Computed values

At the DFT (r2SCAN) level, Hf₃MgPd₄ (P4/mmm, tetragonal) shows an EFG tensor eigenvalue Vzz for Mg of 0.09 ×10²¹ V/m², a Mg-site field-gradient asymmetry parameter of 0.00, a magnitude of the Mg quadrupole coupling constant of 0.444 MHz, a highest zero-field quadrupole resonance frequency of the Mg nuclei of 0.133 MHz, an EFG tensor eigenvalue Vzz for Pd of -0.19 ×10²¹ V/m² and a Pd-site field-gradient asymmetry parameter of 0.68.

At the DFT (r2SCAN) level, AgO₈ScSe₂ (R3̄, rhombohedral) shows an EFG tensor eigenvalue Vzz for Se of -6.69 ×10²¹ V/m² and a Se-site field-gradient asymmetry parameter of 0.00.

At the DFT (r2SCAN) level, barium zinc fluoride (I4/mcm, tetragonal) shows an EFG tensor eigenvalue Vzz for Ba of 2.22 ×10²¹ V/m², a Ba-site field-gradient asymmetry parameter of 0.00, a magnitude of the Ba quadrupole coupling constant of 12.7 MHz, a highest zero-field quadrupole resonance frequency of the Ba nuclei of 6.35 MHz, an EFG tensor eigenvalue Vzz for Zn of 16.9 ×10²¹ V/m² and a Zn-site field-gradient asymmetry parameter of 0.05.

According to DFT (r2SCAN), Tl2EuP4O12 (I-4) has an EFG tensor eigenvalue Vzz for Tl of -7.35 ×10²¹ V/m², a Tl-site field-gradient asymmetry parameter of 0.68, an EFG tensor eigenvalue Vzz for Eu of -4.72 ×10²¹ V/m², a Eu-site field-gradient asymmetry parameter of 0.00, a magnitude of the Eu quadrupole coupling constant of 103 MHz and a highest zero-field quadrupole resonance frequency of the Eu nuclei of 30.9 MHz.